PET-OMat-S (machine-learned potential) predicts that Hg3SSeTe [Imm2] has an incompressibility of 40 GPa.
DFT-PBEsol gives ordered HgS0.8Se0.2 [Imm2, No. 44] an incompressibility of 58 GPa.
MACE-MPA-0 (machine-learned potential) gives Al1 Cd2 Na1 S4 [I-42m, No. 121] an incompressibility of 41 GPa.
DFT (LDA) gives H6 La1 Rh1 [R-3m, No. 166] an incompressibility of 77 GPa.
PBE0 gives Ba1 Hg1 P2 Sr1 [Cmc21, No. 36] an incompressibility of 45 GPa.
DFT-PBEsol gives As4 Zr3 [I-43d, No. 220] an incompressibility of 127 GPa.
DFT-PBEsol gives ordered CdS0.75Te0.25 [Pmn21, No. 31] an incompressibility of 55 GPa.
DFT-PBEsol gives Hf1 Na1 S2 [R-3m, No. 166] an incompressibility of 67 GPa.
PET-OMat-S (machine-learned potential) predicts that Ag1 B1 Mg2 O4 [I-42m, No. 121] has an incompressibility of 132 GPa.
SevenNet-l3i5 (machine-learned potential) gives Al2 C3 N6 [R-3c, No. 167] an incompressibility of 108 GPa.
SevenNet-0 (machine-learned potential) predicts that Ag1 Br4 Co1 Cu1 [I-4, No. 82] has an incompressibility of 17 GPa.
PET-OMat-S (machine-learned potential) gives Cd3SSeTe [P3m1] an incompressibility of 42 GPa.
DFT-PBEsol predicts that As4 Pb3 [P-43m, No. 215] has an incompressibility of 28 GPa.
PET-OMat-S (machine-learned potential) gives Co2 Fe1 Ni5 [P2/m, No. 10] an incompressibility of 183 GPa.
MACE-MPA-0 (machine-learned potential) gives Cr2 Fe6 Mo1 Si3 [Immm, No. 71] an incompressibility of 231 GPa.
DFT-PBEsol gives Ag2 La1 Pt3 [Cmmm, No. 65] an incompressibility of 145 GPa.
DFT-PBEsol gives Ba2 Hf1 Se4 [I4/mmm, No. 139] an incompressibility of 54 GPa.
DFT-PBEsol predicts that ordered In0.6Ga0.4N [Imm2, No. 44] has an incompressibility of 153 GPa.
PET-OMat-S (machine-learned potential) gives Al4 Ga3 In1 Sb8 [R3m, No. 160] an incompressibility of 45 GPa.
MACE-MPA-0+D3(BJ) (machine-learned potential) predicts that Br1 Cl2 I1 [P-1, No. 2] (remark: doubtful: it relaxed to a cell whose proportions differ from the given one's by over 8%) has an incompressibility of 8 GPa.
DFT-PBEsol predicts that Au2 Cu3 In1 [P-62m, No. 189] has an incompressibility of 142 GPa.
PET-MAD-S 1.6 (machine-learned potential) gives Bi3 Ga2 In3 P2 [C2, No. 5] an incompressibility of 45 GPa.
PET-OMat-S (machine-learned potential) gives CuAgIn2Se2Te2 [P1] an incompressibility of 44 GPa.
DFT-PBEsol predicts that Cu1 Li1 Zr4 [Cmmm, No. 65] has an incompressibility of 93 GPa.
HISS predicts that As2 Ca1 K2 Mg1 [P-4m2, No. 115] has an incompressibility of 27 GPa.
DFT-PBEsol gives C1 Mg1 Ta2 [P63/mmc, No. 194] an incompressibility of 151 GPa.
PET-OMat-S (machine-learned potential) predicts that Co4Ni3Pt3Cu2 [I4/mmm] has an incompressibility of 185 GPa.
SOGGA gives Cu2 Ga1 Mg1 [P4/mmm, No. 123] an incompressibility of 102 GPa.
SevenNet-0 (machine-learned potential) predicts that YScPdCu [F-43m] has an incompressibility of 84 GPa.
DFT-PBEsol gives ordered In0.2Ga0.8P [Imm2, No. 44] an incompressibility of 80 GPa.
SevenNet-l3i5 (machine-learned potential) gives CuAgHgI4 [I-4] an incompressibility of 9 GPa.
MACE-MPA-0 (machine-learned potential) gives La3P2O [Immm] an incompressibility of 81 GPa.